We ran r²SCAN+rVV10 on the (211) surface of cubic KBaTa$_{2}$O$_{6}$ (Fm$\bar{3}$m) and found that its specific surface energy is 1.7 J m-2. When the (110) surface of tetragonal Ta$_{8}$Ru (I4/mmm) is calculated with r²SCAN+rVV10, the specific surface energy is 2.9 J m-2. When the (130) surface of ThFe2Co3 (Cmmm) is calculated with r²SCAN, the specific surface energy is 1.9 J m-2. We ran r²SCAN on the (510) surface of monoclinic Ni$_{4}$GaGe$_{3}$ (Cm) (no spin) and found that its specific surface energy is 1.4 J m-2. We ran GGA-PBEsol on the (011) surface of orthorhombic YbAu$_{3}$ (Pmmn) and found that its specific surface energy is 1.1 J m-2. We ran r²SCAN on the (100) surface of cubic W$_{7}$Mo$_{24}$Fe (Fm$\bar{3}$m) and found that its specific surface energy is 3.6 J m-2. When the (010) surface of monoclinic ZrSi$_{2}$O$_{6}$ (C2/c) is calculated with r²SCAN (remark: perhaps lowered by a distortion), the specific surface energy is 1.5 J m-2. We ran r²SCAN on the (321) surface of cubic V$_{6}$CoSi (Pm$\bar{3}$) (no spin) and found that its specific surface energy is 2.9 J m-2.